Simulation summary

Q: What does DFT-r2SCAN give for Mo₇Si₃ in Fmmm, No. 69?
A: The ΔEf is -0.24 eV atom⁻¹.

Task: estimate the DFT-r2SCAN result for the (103) face of copper aluminate (CuAl₂O₄) in I4₁/amd, No. 141 (remark: may be polar).
Answer: surface energy γ 1.58 J/m^2